{"formula": "2H-WSe₂:N (P63/mmc, [N] = 3.2×10²⁰ cm⁻³, 1% of Se sites)", "case": "neutral dopants periodically arranged in the layered bulk, cell fixed to the undoped r2SCAN+rVV10 one, spin-orbit interaction omitted", "xc": "LAK on r2SCAN+rVV10 geometries", "remark": "not checked against measurements; its carriers are neither clearly free nor bound", "energy shift of the bottom of the conduction band on doping, with the cores of the host atoms lined up [eV]": 0.033, "CBM spectral weight [%]": 96, "fraction of the conduction band edge state on nitrogen [%]": 0.1, "CBM spin splitting (minority − majority) [eV]": 0.012}
{"formula": "2H-MoS₂:Ru (P63/mmc, [Ru] = 7.7×10²⁰ cm⁻³, 4.17% of Mo sites)", "case": "bulk layered crystal, periodic neutral dopants, undoped r2SCAN+rVV10 lattice, site symmetry mm2, no SOC", "xc": "r2SCAN on r2SCAN+rVV10 geometries", "remark": "not checked against measurements; another form is close in energy, and other methods may prefer it", "energy shift of the bottom of the conduction band on doping, with the cores of the host atoms lined up [eV]": -0.004, "CBM spectral weight [%]": 79, "fraction of the conduction band edge state on ruthenium [%]": 2.4}
{"formula": "3C-SiC (F-43m) containing 1.5×10²¹ cm⁻³ of substitutional Cd_Si (3.12% of the Si sublattice)", "case": "regularly spaced neutral dopants, constrained to the pristine r2SCAN cell, no SO coupling", "xc": "TASK on r2SCAN geometries", "remark": "not checked against measurements", "energy shift of the bottom of the conduction band on doping, with the cores of the host atoms lined up [eV]": 0.195, "CBM spectral weight [%]": 93, "fraction of the conduction band edge state on cadmium [%]": 3.9, "CBM spin splitting (minority − majority) [eV]": 0.017}